Compound	Case	Method	Result
intermediate in the gas-phase ligand-exchange reaction RhCl(CO)2 + AlH3 → RhH(CO)2 + AlH2Cl	in the singlet state, with the new bonds and those yet to be cleaved	ωB97X-D3(BJ)	d(Rh–Cl) for the bond broken by the reaction 2.39 Å; bond order (Mayer) of the Rh–Cl bond broken on going from reactants to products 0.45; d(Al–H) for the bond broken by the reaction 1.77 Å; bond order (Mayer) of the Al–H bond broken on going from reactants to products 0.41; Rh-H internuclear distance for the bond formed in going from reactants to products 1.68 Å; Mayer bond order of the Rh–H bond formed in the reaction 0.49
intermediate species in the gas-phase formation of Rh(SiH2Cl)Cl2 from RhCl3 and SiH2 via insertion	in the singlet state, with the new bonds and those yet to be cleaved	ωB97X-D3(BJ)	d(Rh–Cl) for the bond broken by the reaction 2.55 Å; bond order (Mayer) of the Rh–Cl bond broken on going from reactants to products 0.38; Rh-Si internuclear distance for the bond formed in going from reactants to products 2.19 Å; Mayer bond order of the Rh–Si bond formed in the reaction 1.09; Si-Cl internuclear distance for the bond formed in going from reactants to products 2.11 Å; Mayer bond order of the Si–Cl bond formed in the reaction 0.94
abstraction TS for RhCl3(g) + CH3(g) → RhCl2(g) + CH3Cl(g)	quartet path	ωB97X-D3(BJ)	d(Rh–Cl) of the breaking bond 2.32 Å; Rh-Cl Mayer bond order (breaking bond) 0.75; interatomic distance R(C-Cl) of the incipient bond 2.27 Å; Mayer bond index for the forming C-Cl bond 0.46
gas-phase reaction RhCl(PF3)2 + CH3OH → Rh(CH3O)(PF3)2 + HCl	-	ωB97X-D3(BJ)	reacting Rh-Cl bond length in reactant 1 2.26 Å; Mayer bond order in reactant 1 of the Rh–Cl bond involved in the reaction 0.86; Hirshfeld charge of Rh in the first reactant 0.13 e; internuclear distance of the reacting H–O bond in the second reactant 0.96 Å; Mayer's bond order for the reacting hydrogen-oxygen bond in the second-listed reactant 0.98